Calculated properties

We ran MS-PBEl on HfTaSe4 [P-3m1] (under biaxial strain of +1% in the (0001) plane) and found that its near-Fermi-level density of states (DOS, window half-width ≈ 0.2 eV) is 0.403 states/eV per atom.
When SbGa2NAs2 [Imm2] is calculated with r2SCAN, the near-Fermi-level density of states (DOS, window half-width ≈ 0.2 eV) is 0.288 states/eV per atom.
When Ti6NiAl [Pm-3] (under biaxial strain of -0.5% in the (001) plane) is calculated with PBEsol, the near-Fermi-level density of states (DOS, window half-width ≈ 0.2 eV) is 1.353 states/eV per atom, the energy relative to the unstrained structure is 0.497 meV per atom and the avg. in-plane stress (+ = tension) is -1.122 GPa.
We ran PBEsol on TiRuRhAl [F-43m] (under biaxial strain of +1.2% in the (110) plane) and found that its near-Fermi-level density of states (DOS, window half-width ≈ 0.2 eV) is 0.073 states/eV per atom, its energy relative to the unstrained structure is 5.089 meV per atom and its avg. in-plane stress (+ = tension) is 4.882 GPa.
When V6Pb2O [P-3m1] (with the lattice vectors of Ti6Pb2O) is calculated with r2SCAN, the near-Fermi-level density of states (DOS, window half-width ≈ 0.2 eV) is 0.800 states/eV per atom.
We ran vdW-DF-cx on Mn2Co3NiAu2N [Fmm2] and found that its near-Fermi-level density of states (DOS, window half-width ≈ 0.2 eV) is 0.840 states/eV per atom, its degree of spin polarisation around E_F is -33.19 % and its largest atomic spin magnetic moment is 3.073 μ_B.
When ZnSnGePAs [P1] (under biaxial strain of -1% in the (001) plane) is calculated with LDA, the near-Fermi-level density of states (DOS, window half-width ≈ 0.2 eV) is 0.039 states/eV per atom, the energy relative to the unstrained structure is 1.907 meV per atom and the avg. in-plane stress (+ = tension) is -1.471 GPa.
When SmMn2Ga2 [I4/mmm] is calculated with HISS (remark: not the ground state), the near-Fermi-level density of states (DOS, window half-width ≈ 0.2 eV) is 0.445 states/eV per atom, the degree of spin polarisation around E_F is -7.24 % and the largest atomic spin magnetic moment is 4.978 μ_B.
We ran r2SCAN on cubic tantalum carbide (under biaxial strain of +0.8% in the (001) plane) and found that its near-Fermi-level density of states (DOS, window half-width ≈ 0.2 eV) is 0.301 states/eV per atom, its average electron speed at the Fermi level is 10.03 10⁵ m/s, its energy relative to the unstrained structure is 3.663 meV per atom and its avg. in-plane stress (+ = tension) is 6.610 GPa.
When BaMnAs [P4/nmm] (under 4.5 GPa pressure) is calculated with PBEsol, the near-Fermi-level density of states (DOS, window half-width ≈ 0.2 eV) is 0.454 states/eV per atom, the degree of spin polarisation around E_F is -37.22 %, the C11 is 111.3 GPa, the C12 is 61.87 GPa, the C13 is 25.84 GPa and the C33 is 22.82 GPa.
We ran r2SCAN on NbAu2 [P6/mmm] (+2% biaxial strain in the (0001) plane) and found that its near-Fermi-level density of states (DOS, window half-width ≈ 0.2 eV) is 0.299 states/eV per atom, its energy relative to the unstrained structure is 17.18 meV per atom and its avg. in-plane stress (+ = tension) is 7.830 GPa.
When CrPt5P [P4/mmm] is calculated with PBEsol, the near-Fermi-level density of states (DOS, window half-width ≈ 0.2 eV) is 0.807 states/eV per atom, the degree of spin polarisation around E_F is 81.73 %, the largest atomic spin magnetic moment is 2.966 μ_B and the orbital moment of the most magnetic element is 0.134 μ_B.
We ran WC on Fe3Co2Mn [P-3m1] and found that its near-Fermi-level density of states (DOS, window half-width ≈ 0.2 eV) is 0.987 states/eV per atom, its degree of spin polarisation around E_F is 29.59 % and its largest atomic spin magnetic moment is 2.642 μ_B.
When Zr2IrRu3 [R-3m] ((0001) plane strained biaxially by +1.5%, remaining dimensions unchanged) is calculated with PBEsol (remark: doubtful: the average over energy may be far from the value at the Fermi level itself, and can even change the other way), the near-Fermi-level density of states (DOS, window half-width ≈ 0.2 eV) is 1.173 states/eV per atom.
When HfZr4MoSi4 [P4/m] (with the lattice vectors of HfTi4MoSi4) is calculated with r2SCAN, the near-Fermi-level density of states (DOS, window half-width ≈ 0.2 eV) is 0.342 states/eV per atom.
When Pb2FeNbO6 [Fm-3m] (+0.8% uniaxial deformation along [110]) is calculated with PBEsol (remark: not the ground state; doubtful: two programs disagree under PBEsol), the near-Fermi-level density of states (DOS, window half-width ≈ 0.2 eV) is 0.194 states/eV per atom.